Simulation summary

rev-vdW-DF2 predicts that NaSrN (#129) has a total magnetic moment per atom of 0.00 μ_B/atom.
HSE predicts that SrCaPb (#62) has a total magnetic moment per atom of 0.00 μ_B/atom.
r2SCAN+rVV10 gives Rb6OSe2 (#147) a total magnetic moment per atom of 0.00 μ_B/atom.
r2SCAN+rVV10 gives RbNaO (#189) a total magnetic moment per atom of 0.00 μ_B/atom.